DFT results

At the HSE06+D3(BJ) level, a neutral selenium monovacancy (V_Se) (site 2 of 4) in HfZr2TaSe8 (space group C2/m) (24 atoms per supercell) shows an average DOS within approximately ±0.4 eV of the Fermi level of 0.360 states/eV per atom.